DFT results

PbNiCu<sub>2</sub> in Fm-3m, #225 by PBEsol => density 11.45 g/cm³, mean distance to the nearest neighbour 2.645 Å, lattice constant a 6.109 Å, mean distance from the Pb site to its 8 nearest neighbours 2.645 Å
orthorhombic InLiSe<sub>2</sub>, under biaxial strain of -2% in the (010) plane by PBEsol+D3 => theoretical band gap 1.66 eV [experimental value: unstrained InLiSe2 (Pna21): band gap = 2.86 eV]
TaNbP2 in Imm2 by r2SCAN => volume 15.8 Å³ per atom
In<sub>5</sub>PAs<sub>4</sub> in I-4, #82, under biaxial strain of -1% in the (001) plane by PBEsol (remark: without LO-TO splitting) => highest zone-center phonon frequency 308 cm⁻¹
InCr<sub>2</sub>Mo<sub>4</sub>O<sub>17</sub> in P-3m1, #164 by PBE+U => volume 15.5 Å³ per atom
TiMg<sub>2</sub>GeO<sub>6</sub> in R3, #146, under biaxial strain of -1% in the (0001) plane by HSE06 => theoretical smallest direct gap 5.208 eV
Al<sub>3</sub>In<sub>2</sub>BN<sub>6</sub> in Cm, #8 by SevenNet-0 (machine-learned potential) => lowest optical phonon at the zone centre (negative if imaginary) -426.8 cm⁻¹
wurtzite AlN in P63mc, on the lattice of WN by PBE => mean distance to the nearest neighbour 1.778 Å, mean distance from the Al site to its 4 nearest neighbours 1.999 Å